Computed values

Formula & Symmetry & Functional & Theoretical bandgap [eV] \\
\hline
titanium selenide (TiSe$_{5}$) & Cmcm & HSE06 & 0.00 \\
francium potassium bismuth antimonide (Fr$_{4}$K$_{2}$BiSb) & P$\bar{6}$m2 & r²SCAN+rVV10 & 0.12 \\
Y$_{2}$Te$_{4}$SO$_{14}$ & P$\bar{1}$ & r2SCAN & 4.01 \\
MnHf$_{4}$(PO$_{4}$)$_{6}$ & R$\bar{3}$ & HSE06 & 6.05 \\
yttrium scandium indium carbide (Y$_{2}$Sc$_{4}$In$_{3}$C$_{3}$) & C2/c & r2SCAN & 0.00 \\
radium copper neptunium sulfide (Ra$_{2}$Cu$_{2}$NpS$_{5}$) & C2/m & HSE06 & 1.57 \\
La3YZr4O14 & R-3m & GW (G0W0 from r²SCAN) & 5.73 \\
Sc$_{6}$P$_{2}$TeSe$_{3}$ & C2/m & HSE06 & 0.00 \\
manganese palladium telluride (MnPd$_{2}$Te$_{2}$) & Ibam & HSE06 & 0.00 \\
Sr$_{2}$Pd$_{4}$Sb$_{3}$As & P$\bar{4}$m2 & r2SCAN & 0.00 \\
RbUOCl$_{4}$ & C2/m & HSE06 & 3.80 \\
lithium indium chloride (LiIn$_{4}$Cl$_{5}$) & I4/m & r²SCAN+rVV10 & 2.05 \\
potassium copper bromide (KCuBr$_{2}$) & Cmcm & HSE06 & 3.12 \\
sodium zinc platinum oxide (Na$_{2}$ZnPtO$_{4}$) & P2/m & HSE06 & 2.61 \\
magnesium mercury sulfide (MgHgS$_{2}$) & I$\bar{4}$2d & HSE06 & 2.26 \\
Tl4VBr7 & C2/m & HSE06 & 1.61 \\